Crystal & Space group & Case & Theory & Remark & Result \\
\hline
dissociation of adsorbed CH₂OH into adsorbed CHOH and H on O-precovered Ru(0001) (3.9 O atoms per nm²) & - & surface cell area 1.02 nm² & optB88-vdW//rev-vdW-DF2 & not checked against measurements & reaction energy E_rxn, non-interacting separate adsorbates -0.10 eV \\
Si dangling bond (back-bonded to two Ge and one O) near the HfO₂/SiO₂/Si₀.₇₅Ge₀.₂₅(001) interface with Si₀.₇₅Ge₀.₂₅ strained to Si & - & 0.4 Å into the Si0.75Ge0.25 from interface 4, the lower (001) face of Si0.75Ge0.25 against SiO2, total charge 0, reaction: Si-H + H2O → Si-OH + H2 & RPBE & one path at one site in one model; not checked against measurements & E_rel of the initial state (ref. charge-neutral passivated site alone and free H₂O) -0.67 eV; relative energy of the transition structure (zero: neutral passivated defect alone + gaseous H₂O) 1.61 eV \\
Si at the Rh/TaN coincidence phase boundary, (111) plane of Rh against the N-terminated (0001) plane of WC-type TaN & - & substituting at the Rh site of greatest compression, areal density one solute per 1.00 nm², 16:13 cell matching, rotation angle 13.9°, TaN in-plane strains of 1.5% and 1.5% & DFT (r2SCAN) & not checked against measurements; an idealized interface, with no sites tried inside the TaN & E_seg relative to a substitutional site in bulk Rh (negative if bound) -0.28 eV \\
β-SiC & - & B incorporated on the Si sublattice (BSi), 3C polytype, charge 0, spin 1/2, about C3v symmetry, nucleus: C with 4 Si at 1.89 to 1.90 Å, 2.96 Å from the atom with the most spin, mean of 3 alike & r2SCAN on HSE06 geometries & - & atomic spin population (Voronoi partitioning) 0.046 electrons \\
the gas-phase reaction PdCp2 → PdCp + Cp & - & - & r2SCAN-D4//PBE0-D3(BJ) & not checked against measurements; a ground state's spin is unsure; a structure keeps a stray imaginary mode & BDE_298 268.6 kJ/mol \\
N–Ir pair (neutral atoms, isolated) & - & lowest-lying state found, measured from the free-atom dissociation limit & scalar-relativistic PBE0 & not checked against measurements; lacks spin-orbit coupling, which matters here & interatomic potential at 1.4 Å -3.602 eV; interatomic potential at 1.5 Å -5.046 eV \\
amorphous InGaZnO4 of low density (4.75 g/cm³) & - & - & HISS & a learned potential made the glass; larger cells give narrower gaps & calculated electronic band gap, tail states included 3.47 eV \\
reaction CuCl(CO)(g) → Cu(CO)(g) + Cl(g) & - & - & CCSD(T)//ωB97X-D3(BJ) & not checked against measurements & bond dissociation energy D_0 5.21 eV \\
hydroxylated α-Al2O3(0001), with 15.3 bridging OH per nm² & - & band of the O-H stretch of weakly hydrogen-bonded OH bonded to two Al (the lower in wavenumber of 2 such; one mode per cell) at the reacting site after the step O-H* + SiMe2(NMe2)2 → O-SiMe2(NMe2)* + HNMe2, 1.4 nm² cell & r2SCAN+rVV10 & such values missed their lab check in r2SCAN+rVV10; the product may have lower forms; rough for a hydrogen-bonded group & Morse estimate of the anharmonic vibrational wave number 3667 cm-1 \\
reaction Rh(acac)(CO)2(g) + Al(CH3)3(g) → RhAl(s) + CH3CCC(CH3)O(g) + C2H2(g) + 3 CO(g) + 4 H2(g) & - & acac: acetylacetonate & optB88-vdW//rev-vdW-DF2 & this method missed its lab check, putting depositions too far uphill & electronic contribution to the reaction energy 6.34 eV; free energy change of the reaction at 200 °C, 1 bar of each gas 0.95 eV; free energy change of the reaction at 300 °C, 1 bar of each gas 0.03 eV; free energy change of the reaction at 400 °C, 1 bar of each gas -0.89 eV \\
dual cation-doped m-Hf₀.₅Zr₀.₅O₂ (P21/c) with Y on 3.12% and Ga on 3.12% of cation sites and charge-compensating vacancies on 1.56% of O sites & - & fully relaxed Hf₁₅Zr₁₅YGaO₆₃ supercell, one special quasi-random structure & HSE06 on r2SCAN+rVV10 geometries & not checked against measurements & HOMO offset relative to the polar orthorhombic Pca2_1 phase, with levels aligned at the anions 0.00 eV; CBM relative to the polar Pca21 phase's CBM, anion-aligned 0.15 eV \\
amorphous SiO2 with 4.1 OH per nm² & - & reaction O-H* + HfCpCl3 → O-Hf(C5H5)Cl2* + HCl (HfCpCl3 = trichloro(cyclopentadienyl)hafnium) at a full inhibitor layer of bis(dimethylamino)dimethylsilane (bound by SiMe2(NMe2)2 + H* → SiC4H12N* + C2H7N; 2.1 per nm²), less one molecule per cell,, 1.45 nm² cell, gas at 10 Pa & transition-state theory on r2SCAN+rVV10 & not checked against measurements; one patch of a glass that a learned potential made; the reference layer relaxed to a lower form; the slab has a lower form; with estimated vibrations & log10[k_des(product) (s⁻¹)] at 250 °C 12.4; log10 of the reaction probability per surface collision at 250 °C -5.3 \\
wurtzite-type CoO(0001) surface with a bridging OH coverage of 5.7 nm⁻² (model of the native oxide of Co) & - & reaction Ru(EtCp)2 → C14H17Ru* + H* (by C-H scission, and then H2O leaves to the gas; Ru(EtCp)2 = bis(ethylcyclopentadienyl)ruthenium) at a full inhibitor layer of aniline (bound by aniline + OH* → C6H6N* + H2O; 3.6 per nm²), less one molecule per cell,, 1.40 nm² supercell & rev-vdW-DF2//r2SCAN+rVV10 & not checked against measurements; other bonds change too; the reference layer relaxed to a lower form; this method nearly closes the oxide's gap & reaction energy from the separated reactants to the adsorbed products 0.71 eV; E(separated products) − E(separated reactants) 1.73 eV \\
surface reaction HCHO* → CH₂* + O* on the Al-terminated γ-TiAl(110) surface & - & - & harmonic transition-state theory on RPBE//rev-vdW-DF2 & a structure isn't fully relaxed; may include the slab's own magnetism & log10 of the rate constant of the forward reaction in s⁻¹ at 200 °C 8.3; log10 of the rate constant of the forward reaction in s⁻¹ at 300 °C 9.2; log10 of the rate constant of the forward reaction in s⁻¹ at 400 °C 9.9; log₁₀(k_−1/s⁻¹), reverse step, per site with θ = 1 for each reacting adsorbate, T = 300 °C -5.9; log10 of the reaction probability per incident gas molecule at 300 °C 0.0 \\
wurtzite GaN with Zn on 12.5% of the cation sites and compensating vacancies on 4.17% of the N sites & - & stress-free, one quasi-random Ga42Zn6N46 cell, single domain & hybrid DFT (HSE06) & not checked against measurements & piezoelectric modulus e33 0.77 C/m2; piezoelectric modulus e31 -0.42 C/m2; piezoelectric modulus e15 -0.29 C/m2; e31,f piezoelectric coefficient of a substrate-clamped film -0.62 C/m2 \\
amorphous Si₃N₄ with surface densities of 4.3 NH₂ and 4.3 NH per nm² & - & tricarbonyl(trimethylenemethane)ruthenium adsorbed on a full inhibitor layer of acetic acid (bound by AcOH + NH2* → C2H3O2* + NH3; 4.3 per nm²), less one molecule per cell,, 1.16 nm² supercell & optB88-vdW//r2SCAN+rVV10 & not checked against measurements; one patch of a glass that a learned potential made; the slab has a lower form & adsorption energy for molecular (undissociated) adsorption, negative if favorable -0.84 eV \\
hexagonal intermetallic LiCaSn & #187 & r2SCAN-optimized geometry & HSE06 + Boltzmann transport with a constant mean free path & the same calculation in r2SCAN missed its lab check & weak-field ordinary Hall coefficient at 295 K with the magnetic field along the a axis 15.0 ×10⁻¹⁰ m³/C; ordinary part of the weak-field Hall coefficient at 295 K for H//c (R_H < 0 if electron-like) 14.8 ×10⁻¹⁰ m³/C; directional mean of the ordinary Hall coefficient for ω_cτ ≪ 1 at 295 K (R_H < 0 for electrons) 15.0 ×10⁻¹⁰ m³/C \\
bare Cu(110) & - & reaction aniline → C6H6N* + H* (by C-H scission), 1.08 nm² cell & RPBE//r2SCAN+rVV10 & not checked against measurements & reaction energy from the separated reactants to the adsorbed products 0.89 eV \\
SiHI₃(ads) on Si-terminated TiSi₂(111), C54 phase & - & - & r2SCAN+rVV10//rev-vdW-DF2 & the same calculation in rev-vdW-DF2 missed its lab check on binding energies; some starts fell apart, so it may be short-lived & harmonic-oscillator adsorption free energy at 10 Pa, 200 °C 0.70 eV; harmonic-oscillator adsorption free energy at 10 Pa, 300 °C 0.97 eV; harmonic-oscillator adsorption free energy at 10 Pa, 400 °C 1.23 eV \\
aqueous cleavage of the Si-O bond of SiH2(SiH3)-OH (a cluster model of silicon) by F⁻ & - & associative attack at 1 molar etchant, with 3 more water molecules included explicitly & PBE0-D3(BJ)/SMD//B3LYP-D4 & this method missed its lab check; rough, as its top isn't a saddle & Gibbs energy of activation at 25 °C taken as the largest increase from the reactants or any preceding minimum 81.2 kJ/mol; log10 of the reaction rate per bond in 1/s from the Eyring equation at 25 °C with 1 M etchant -1.4 \\
post-perovskite NaIrO₃ & - & structure optimized with r2SCAN, axes chosen so that b > c > a & HSE06 + Boltzmann transport with a constant mean free path & the same calculation in r2SCAN missed its lab check; so anisotropic that a polycrystal's value can lie far from the mean; numerically unsure, as it hardly conducts in one direction & weak-field ordinary Hall coefficient at 295 K with the magnetic field along the a axis -10.5 ×10⁻¹⁰ m³/C; 295 K ordinary Hall coeff. (low field, B along b, − for electrons, + for holes) -1.63 ×10⁻¹⁰ m³/C; ordinary part of the weak-field Hall coefficient at 295 K for H//c (R_H < 0 if electron-like) 0.720 ×10⁻¹⁰ m³/C; directional mean of the ordinary Hall coefficient for ω_cτ ≪ 1 at 295 K (R_H < 0 for electrons) -3.80 ×10⁻¹⁰ m³/C \\
oxygen interstitial (O_i) in a-In-Ga-Zn-O with In:Ga:Zn = 2:3:1 & - & where at net charge 0 the defect is a peroxide dumbbell, its two O ends bound to In at 2.11/2.17 Å and 2.12/2.12 Å respectively & DFT (r2SCAN) & a learned potential made the glass; not checked against measurements, and a related check on crystals missed; the RPA puts such levels lower in energy; one site in one model & transition level ε(0/−2) measured down from the CBM 1.14 eV \\
C & Fd-3m & intrinsic stacking fault on (111), with 2×10²⁰ free holes per cm³ & HSE06 on r2SCAN geometries & not checked against measurements & fault energy per unit area 312 mJ/m² \\
acac adsorbed on Co/Si-terminated CoSi(100) precovered with 15.4 Si per nm² & - & 1.56 nm² cell, acac: acetylacetonate & rev-vdW-DF2 & the surface itself rearranges; an adsorbed state may be short-lived; the layer is metastable & closest O(ads)–Si(surf) contact 1.67 Å; closest C(ads)–Si(surf) contact 2.02 Å; longest C-C bond length in the adsorbate 1.53 Å; maximum C-O bond length within the adsorbate 1.45 Å \\